Calculations on Si-site Ge in Co3NiSi8 (space group No. 139) (doped with 12.5% germanium) with r2SCAN (remark: doubtful) yield a N(E) within ~0.4 eV of E_F of 0.245 states/eV per atom. Calculations on the FeSi-type cobalt monogermanide (001) surface (4.6-Å-thick slab) with LDA yield a WF of 4.58 eV.